{"formula": "HfCu₂Te₃", "sg": "C2/m", "case": "holes", "xc": "HSE06 with spin–orbit coupling", "Seebeck coefficient at 300 K (doping 1e+18 per cm³) [μV/K]": 369, "Seebeck coefficient at 300 K (doping 1e+19 per cm³) [μV/K]": 182, "Seebeck coefficient at 300 K (doping 1e+20 per cm³) [μV/K]": 56, "Seebeck coefficient at 300 K (doping 1e+21 per cm³) [μV/K]": 29}
{"formula": "hexagonal perovskite barium nickel trioxide", "case": "conduction-band electrons", "xc": "r2SCAN+U with spin–orbit coupling", "Seebeck coefficient at 300 K (doping 1e+18 per cm³) [μV/K]": -731, "Seebeck coefficient at 300 K (doping 1e+19 per cm³) [μV/K]": -532, "Seebeck coefficient at 300 K (doping 1e+20 per cm³) [μV/K]": -337, "Seebeck coefficient at 300 K (doping 1e+21 per cm³) [μV/K]": -157}
{"formula": "HfCaSiO₅", "sg": "C2/c", "case": "conduction-band electrons", "xc": "r2SCAN with spin–orbit coupling", "Seebeck coefficient at 300 K (doping 1e+18 per cm³) [μV/K]": -488, "Seebeck coefficient at 300 K (doping 1e+19 per cm³) [μV/K]": -293, "Seebeck coefficient at 300 K (doping 1e+20 per cm³) [μV/K]": -126, "Seebeck coefficient at 300 K (doping 1e+21 per cm³) [μV/K]": -44}
{"formula": "Rh₂CaGe₂", "sg": "I4/mmm", "case": "conduction-band electrons", "xc": "r2SCAN with spin–orbit coupling", "remark": "The undoped crystal's own electrons and holes change the coefficient by 10 μV/K or more up to 10²¹ per cm³ at 300 K, up to 10²¹ at 600 K and up to 10²¹ at 900 K, and the second set's often at heavier doping and lower temperature too. Those values, of which some even have their sign reversed, hang on the overlap, and on giving electrons and holes the same relaxation time. HSE06 gives these bands no gap", "Seebeck coefficient at 300 K (doping 1e+18 per cm³) [μV/K]": 0, "Seebeck coefficient at 300 K (doping 1e+19 per cm³) [μV/K]": 0, "Seebeck coefficient at 300 K (doping 1e+20 per cm³) [μV/K]": 0, "Seebeck coefficient at 300 K (doping 1e+21 per cm³) [μV/K]": 0}
{"formula": "HgAg₂SiSe₂S₂", "sg": "Fmm2", "case": "holes", "xc": "HSE06 with spin–orbit coupling", "Seebeck coefficient at 300 K (doping 1e+18 per cm³) [μV/K]": 530, "Seebeck coefficient at 300 K (doping 1e+19 per cm³) [μV/K]": 334, "Seebeck coefficient at 300 K (doping 1e+20 per cm³) [μV/K]": 159, "Seebeck coefficient at 300 K (doping 1e+21 per cm³) [μV/K]": 47}
{"formula": "CuAgO₂", "sg": "C2/m", "case": "conduction-band electrons", "xc": "r2SCAN with spin–orbit coupling", "remark": "The undoped crystal's own electrons and holes change the coefficient by 10 μV/K or more up to 10²⁰ per cm³ at 300 K, up to 10²¹ at 600 K and up to 10²¹ at 900 K, and the second set's often at heavier doping and lower temperature too. Those values hang on the overlap, and on giving electrons and holes the same relaxation time. r2SCAN can close a real gap. HSE06 gives these bands a gap of 0.83 eV", "Seebeck coefficient at 300 K (doping 1e+18 per cm³) [μV/K]": -22, "Seebeck coefficient at 300 K (doping 1e+19 per cm³) [μV/K]": -25, "Seebeck coefficient at 300 K (doping 1e+20 per cm³) [μV/K]": -56, "Seebeck coefficient at 300 K (doping 1e+21 per cm³) [μV/K]": -105}
{"formula": "CdGaSbS", "sg": "R3m", "case": "holes", "xc": "r2SCAN with spin–orbit coupling", "remark": "The undoped crystal's own electrons and holes change the coefficient by 10 μV/K or more up to 10¹⁸ per cm³ at 600 K and up to 10¹⁹ at 900 K, and the second set's often at heavier doping and lower temperature too. Those values hang on the gap, and on giving electrons and holes the same relaxation time. r2SCAN usually makes a gap too narrow. HSE06 gives these bands a gap of 0.68 eV", "Seebeck coefficient at 300 K (doping 1e+18 per cm³) [μV/K]": 324, "Seebeck coefficient at 300 K (doping 1e+19 per cm³) [μV/K]": 152, "Seebeck coefficient at 300 K (doping 1e+20 per cm³) [μV/K]": 58}
{"formula": "AgCuCdSiS4", "sg": "I-4", "case": "holes", "xc": "r2SCAN with spin–orbit coupling", "remark": "The undoped crystal's own electrons and holes change the coefficient by 10 μV/K or more up to 10¹⁸ per cm³ at 900 K, and the second set's often at heavier doping and lower temperature too. Those values hang on the gap, and on giving electrons and holes the same relaxation time. r2SCAN usually makes a gap too narrow. HSE06 gives these bands a gap of 2.10 eV", "Seebeck coefficient at 300 K (doping 1e+18 per cm³) [μV/K]": 625, "Seebeck coefficient at 300 K (doping 1e+19 per cm³) [μV/K]": 430, "Seebeck coefficient at 300 K (doping 1e+20 per cm³) [μV/K]": 254, "Seebeck coefficient at 300 K (doping 1e+21 per cm³) [μV/K]": 117}
{"formula": "GaMg₂AgSe₄", "sg": "I4̄2m", "case": "conduction-band electrons", "xc": "HSE06 with spin–orbit coupling", "Seebeck coefficient at 300 K (doping 1e+18 per cm³) [μV/K]": -274, "Seebeck coefficient at 300 K (doping 1e+19 per cm³) [μV/K]": -107, "Seebeck coefficient at 300 K (doping 1e+20 per cm³) [μV/K]": -28}
{"formula": "stannite HgCu₂GeS₄", "case": "holes", "xc": "HSE06 with spin–orbit coupling", "Seebeck coefficient at 300 K (doping 1e+18 per cm³) [μV/K]": 511, "Seebeck coefficient at 300 K (doping 1e+19 per cm³) [μV/K]": 323, "Seebeck coefficient at 300 K (doping 1e+20 per cm³) [μV/K]": 176, "Seebeck coefficient at 300 K (doping 1e+21 per cm³) [μV/K]": 63}
{"formula": "InHg₂CuS₄", "sg": "Pmn2₁", "case": "conduction-band electrons", "xc": "r2SCAN with spin–orbit coupling", "remark": "The undoped crystal's own electrons and holes change the coefficient by 10 μV/K or more up to 10¹⁸ per cm³ at 300 K, up to 10¹⁹ at 600 K and up to 10¹⁹ at 900 K, and the second set's often at heavier doping and lower temperature too. Those values hang on the gap, and on giving electrons and holes the same relaxation time. r2SCAN usually makes a gap too narrow. HSE06 gives these bands a gap of 0.73 eV", "Seebeck coefficient at 300 K (doping 1e+18 per cm³) [μV/K]": -84, "Seebeck coefficient at 300 K (doping 1e+19 per cm³) [μV/K]": -50}
{"formula": "SrB₂C₂", "sg": "I4/mcm", "case": "conduction-band electrons", "xc": "HSE06 with spin–orbit coupling", "Seebeck coefficient at 300 K (doping 1e+18 per cm³) [μV/K]": -509, "Seebeck coefficient at 300 K (doping 1e+19 per cm³) [μV/K]": -312, "Seebeck coefficient at 300 K (doping 1e+20 per cm³) [μV/K]": -129, "Seebeck coefficient at 300 K (doping 1e+21 per cm³) [μV/K]": -34}
{"formula": "Al₂Sr₃Si₂", "sg": "Immm", "case": "holes", "xc": "r2SCAN with spin–orbit coupling", "remark": "The undoped crystal's own electrons and holes change the coefficient by 10 μV/K or more up to 10²¹ per cm³ at 300 K, up to 10²¹ at 600 K and up to 10²¹ at 900 K, and the second set's often at heavier doping and lower temperature too. Those values, of which some even have their sign reversed, hang on the overlap, and on giving electrons and holes the same relaxation time. r2SCAN can close a real gap. HSE06 gives these bands no gap", "Seebeck coefficient at 300 K (doping 1e+18 per cm³) [μV/K]": -2, "Seebeck coefficient at 300 K (doping 1e+19 per cm³) [μV/K]": -2, "Seebeck coefficient at 300 K (doping 1e+20 per cm³) [μV/K]": -2, "Seebeck coefficient at 300 K (doping 1e+21 per cm³) [μV/K]": -5}
{"formula": "rhodium diarsenide", "sg": "P2₁/c", "case": "conduction-band electrons", "xc": "HSE06 with spin–orbit coupling", "Seebeck coefficient at 300 K (doping 1e+18 per cm³) [μV/K]": -590, "Seebeck coefficient at 300 K (doping 1e+19 per cm³) [μV/K]": -396, "Seebeck coefficient at 300 K (doping 1e+20 per cm³) [μV/K]": -224, "Seebeck coefficient at 300 K (doping 1e+21 per cm³) [μV/K]": -104}
{"formula": "CaBi2F12", "sg": "P-1", "case": "holes", "xc": "r2SCAN with spin–orbit coupling", "remark": "The holes are so heavy that they may hop rather than move in bands, which the calculation assumes", "Seebeck coefficient at 300 K (doping 1e+18 per cm³) [μV/K]": 868, "Seebeck coefficient at 300 K (doping 1e+19 per cm³) [μV/K]": 670, "Seebeck coefficient at 300 K (doping 1e+20 per cm³) [μV/K]": 472, "Seebeck coefficient at 300 K (doping 1e+21 per cm³) [μV/K]": 275}
{"formula": "W₂CuYO₈", "sg": "P1̄", "case": "conduction-band electrons", "xc": "r2SCAN with spin–orbit coupling", "remark": "The undoped crystal's own electrons and holes change the coefficient by 10 μV/K or more up to 10¹⁸ per cm³ at 900 K, and the second set's often at heavier doping and lower temperature too. Those values hang on the gap, and on giving electrons and holes the same relaxation time. r2SCAN usually makes a gap too narrow. HSE06 gives these bands a gap of 2.35 eV", "Seebeck coefficient at 300 K (doping 1e+18 per cm³) [μV/K]": -630, "Seebeck coefficient at 300 K (doping 1e+19 per cm³) [μV/K]": -432, "Seebeck coefficient at 300 K (doping 1e+20 per cm³) [μV/K]": -237, "Seebeck coefficient at 300 K (doping 1e+21 per cm³) [μV/K]": -76}
{"formula": "Ga₂ZnTe₃Se", "sg": "P1", "case": "holes", "xc": "r2SCAN with spin–orbit coupling", "Seebeck coefficient at 300 K (doping 1e+18 per cm³) [μV/K]": 398, "Seebeck coefficient at 300 K (doping 1e+19 per cm³) [μV/K]": 216, "Seebeck coefficient at 300 K (doping 1e+20 per cm³) [μV/K]": 102, "Seebeck coefficient at 300 K (doping 1e+21 per cm³) [μV/K]": 41}
{"formula": "ZnBaB₂O₅", "sg": "C2", "case": "holes", "xc": "HSE06 with spin–orbit coupling", "Seebeck coefficient at 300 K (doping 1e+18 per cm³) [μV/K]": 730, "Seebeck coefficient at 300 K (doping 1e+19 per cm³) [μV/K]": 532, "Seebeck coefficient at 300 K (doping 1e+20 per cm³) [μV/K]": 334, "Seebeck coefficient at 300 K (doping 1e+21 per cm³) [μV/K]": 146}
{"formula": "shirokshinite (Mg₂NaKSi₄O₁₀F₂)", "case": "conduction-band electrons", "xc": "r2SCAN with spin–orbit coupling", "Seebeck coefficient at 300 K (doping 1e+18 per cm³) [μV/K]": -405, "Seebeck coefficient at 300 K (doping 1e+19 per cm³) [μV/K]": -214, "Seebeck coefficient at 300 K (doping 1e+20 per cm³) [μV/K]": -69}
{"formula": "Zr₂Ca₃O₇", "sg": "Cmcm", "case": "holes", "xc": "HSE06 with spin–orbit coupling", "Seebeck coefficient at 300 K (doping 1e+18 per cm³) [μV/K]": 586, "Seebeck coefficient at 300 K (doping 1e+19 per cm³) [μV/K]": 391, "Seebeck coefficient at 300 K (doping 1e+20 per cm³) [μV/K]": 221, "Seebeck coefficient at 300 K (doping 1e+21 per cm³) [μV/K]": 126}
{"formula": "disodium tin hexahydroxide", "sg": "R3̄", "case": "holes", "xc": "r2SCAN with spin–orbit coupling", "remark": "The holes are so heavy that they may hop rather than move in bands, which the calculation assumes", "Seebeck coefficient at 300 K (doping 1e+18 per cm³) [μV/K]": 804, "Seebeck coefficient at 300 K (doping 1e+19 per cm³) [μV/K]": 606, "Seebeck coefficient at 300 K (doping 1e+20 per cm³) [μV/K]": 407, "Seebeck coefficient at 300 K (doping 1e+21 per cm³) [μV/K]": 205}
{"formula": "monoclinic rubidium tantalate", "sg": "C2/m", "case": "conduction-band electrons", "xc": "r2SCAN with spin–orbit coupling", "remark": "The electrons are so heavy that they may hop rather than move in bands, which the calculation assumes", "Seebeck coefficient at 300 K (doping 1e+18 per cm³) [μV/K]": -661, "Seebeck coefficient at 300 K (doping 1e+19 per cm³) [μV/K]": -463, "Seebeck coefficient at 300 K (doping 1e+20 per cm³) [μV/K]": -266, "Seebeck coefficient at 300 K (doping 1e+21 per cm³) [μV/K]": -73}
{"formula": "Mg₆Ge₂Si", "sg": "Immm", "case": "conduction-band electrons", "xc": "HSE06 with spin–orbit coupling", "Seebeck coefficient at 300 K (doping 1e+18 per cm³) [μV/K]": -418, "Seebeck coefficient at 300 K (doping 1e+19 per cm³) [μV/K]": -228, "Seebeck coefficient at 300 K (doping 1e+20 per cm³) [μV/K]": -84, "Seebeck coefficient at 300 K (doping 1e+21 per cm³) [μV/K]": -31}
{"formula": "PtP₂S₆", "sg": "C2", "case": "conduction-band electrons", "xc": "HSE06 with spin–orbit coupling", "Seebeck coefficient at 300 K (doping 1e+18 per cm³) [μV/K]": -588, "Seebeck coefficient at 300 K (doping 1e+19 per cm³) [μV/K]": -395, "Seebeck coefficient at 300 K (doping 1e+20 per cm³) [μV/K]": -232, "Seebeck coefficient at 300 K (doping 1e+21 per cm³) [μV/K]": -103}
{"formula": "pyrite-type magnesium ditelluride", "case": "holes", "xc": "HSE06 with spin–orbit coupling", "Seebeck coefficient at 300 K (doping 1e+18 per cm³) [μV/K]": 602, "Seebeck coefficient at 300 K (doping 1e+19 per cm³) [μV/K]": 404, "Seebeck coefficient at 300 K (doping 1e+20 per cm³) [μV/K]": 210, "Seebeck coefficient at 300 K (doping 1e+21 per cm³) [μV/K]": 52}
{"formula": "TaS₅", "sg": "P2₁/m", "case": "holes", "xc": "HSE06 with spin–orbit coupling", "Seebeck coefficient at 300 K (doping 1e+18 per cm³) [μV/K]": -7, "Seebeck coefficient at 300 K (doping 1e+19 per cm³) [μV/K]": -7, "Seebeck coefficient at 300 K (doping 1e+20 per cm³) [μV/K]": -7, "Seebeck coefficient at 300 K (doping 1e+21 per cm³) [μV/K]": -9}
{"formula": "corundum-type diindium trisulfide", "case": "holes", "xc": "r2SCAN with spin–orbit coupling", "remark": "The undoped crystal's own electrons and holes change the coefficient by 10 μV/K or more up to 10¹⁸ per cm³ at 900 K, and the second set's often at heavier doping and lower temperature too. Those values hang on the gap, and on giving electrons and holes the same relaxation time. r2SCAN usually makes a gap too narrow. HSE06 gives these bands a gap of 1.40 eV", "Seebeck coefficient at 300 K (doping 1e+18 per cm³) [μV/K]": 637, "Seebeck coefficient at 300 K (doping 1e+19 per cm³) [μV/K]": 439, "Seebeck coefficient at 300 K (doping 1e+20 per cm³) [μV/K]": 246, "Seebeck coefficient at 300 K (doping 1e+21 per cm³) [μV/K]": 86}
{"formula": "Ca4Mg4Fe3H22", "sg": "P-43m", "case": "electrons", "xc": "r2SCAN with spin–orbit coupling", "Seebeck coefficient at 300 K (doping 1e+18 per cm³) [μV/K]": -485, "Seebeck coefficient at 300 K (doping 1e+19 per cm³) [μV/K]": -290, "Seebeck coefficient at 300 K (doping 1e+20 per cm³) [μV/K]": -119, "Seebeck coefficient at 300 K (doping 1e+21 per cm³) [μV/K]": -57}
{"formula": "InCa₃As₂N", "sg": "Immm", "case": "conduction-band electrons", "xc": "r2SCAN with spin–orbit coupling", "remark": "The undoped crystal's own electrons and holes change the coefficient by 10 μV/K or more up to 10¹⁸ per cm³ at 300 K, up to 10¹⁹ at 600 K and up to 10²⁰ at 900 K, and the second set's often at heavier doping and lower temperature too. Those values hang on the gap, and on giving electrons and holes the same relaxation time. r2SCAN usually makes a gap too narrow. HSE06 gives these bands a gap of 0.02 eV", "Seebeck coefficient at 300 K (doping 1e+18 per cm³) [μV/K]": -91, "Seebeck coefficient at 300 K (doping 1e+19 per cm³) [μV/K]": -95, "Seebeck coefficient at 300 K (doping 1e+20 per cm³) [μV/K]": -62}
{"formula": "Zn₂Si₂As₃P", "sg": "C2", "case": "conduction-band electrons", "xc": "HSE06 with spin–orbit coupling", "Seebeck coefficient at 300 K (doping 1e+18 per cm³) [μV/K]": -467, "Seebeck coefficient at 300 K (doping 1e+19 per cm³) [μV/K]": -277, "Seebeck coefficient at 300 K (doping 1e+20 per cm³) [μV/K]": -119, "Seebeck coefficient at 300 K (doping 1e+21 per cm³) [μV/K]": -36}
{"formula": "ZnSnAs2", "sg": "R3m", "case": "electrons", "xc": "HSE06 with spin–orbit coupling", "Seebeck coefficient at 300 K (doping 1e+18 per cm³) [μV/K]": -119, "Seebeck coefficient at 300 K (doping 1e+19 per cm³) [μV/K]": -71, "Seebeck coefficient at 300 K (doping 1e+20 per cm³) [μV/K]": -72}
{"formula": "HgP₂", "sg": "P6₃/mmc", "case": "holes", "xc": "r2SCAN with spin–orbit coupling", "remark": "The undoped crystal's own electrons and holes change the coefficient by 10 μV/K or more up to 10¹⁹ per cm³ at 600 K and up to 10²⁰ at 900 K, and the second set's often at heavier doping and lower temperature too. Those values, of which some even have their sign reversed, hang on the gap, and on giving electrons and holes the same relaxation time. r2SCAN usually makes a gap too narrow. HSE06 gives these bands a gap of 0.27 eV", "Seebeck coefficient at 300 K (doping 1e+18 per cm³) [μV/K]": 358, "Seebeck coefficient at 300 K (doping 1e+19 per cm³) [μV/K]": 177, "Seebeck coefficient at 300 K (doping 1e+20 per cm³) [μV/K]": 76, "Seebeck coefficient at 300 K (doping 1e+21 per cm³) [μV/K]": 96}